4H-SiC (space group P6_3mc), substitutional Cd on the Si site (CdSi), 4H polytype, charge +1, spin 3/2, on the hexagonal site of Si, about C3v symmetry; r²SCAN on HSE06 geometries (remark: such values missed their lab check; not corrected for spin contamination; values under 150 MHz may be the supercell's); ZFS parameter D (spin-spin only) 93 MHz; spin-spin ZFS parameter abs(ESS) 0.00 MHz